DFT results

Compound	System	Method	Remark	Result
polar o-phase (Pca21) ZrO₂ (101) film with 8 layers of metal ions and vacuum on both sides	polar axis along c, 1 NH₃ adsorbed on each surface per 37 Å² cell	one-shot HSE06 on r²SCAN+rVV10 orbitals and geometries	not checked against measurements; it may have no barrier to the lower form; sensitive to the arrangement of H; only metastable; the k-mesh can miss a band edge	electron affinity (EA) based on the bulk conduction band edge, on the face with positive polarisation charge 1.25 eV; electron affinity of the P− face measured from the bulk EC 2.52 eV
free-standing HfO₂ slab (parent phase: tetragonal P42/nmc, orientation: (110), cation layers: 2)	top and bottom surfaces each with 2 H₂O added per 26 Å², Miller indices of the 3.6 × 3.6 × 5.2 Å cell	one-shot HSE06 on r²SCAN+rVV10 orbitals and geometries	not checked against measurements; sensitive to the arrangement of H; the k-mesh can miss a band edge	χ (bulk CBM, two-surface average) 0.16 eV
a free-standing (100) film of 6 cation layers cut from brookite (Pbca) TiO2	indexed on a 9.2 × 5.4 × 5.1 Å cell, in-plane lattice relaxed, with areas as cut, bare	one-shot HSE06 on r²SCAN+rVV10 orbitals and geometries	not checked against measurements; one-shot gaps come out too wide in this compound; the k-mesh can miss a band edge	Eea averaged over the two sides 4.54 eV; calculated energy gap (counting any surface states) 4.29 eV
polar o-phase (Pca21) Hf₀.₅Zr₀.₅O₂ (100) film with 6 layers of metal ions and vacuum on both sides	polarization along the c axis, alternating Hf/Zr layers, coverage of 1 H₂O per 26 Å² on each surface	one-shot HSE06 on r²SCAN+rVV10 orbitals and geometries	not checked against measurements; sensitive to the arrangement of H; the k-mesh can miss a band edge	electron affinity (EA) based on the bulk conduction band edge, on the face with positive polarisation charge 2.13 eV; electron affinity of the P− face measured from the bulk EC 2.34 eV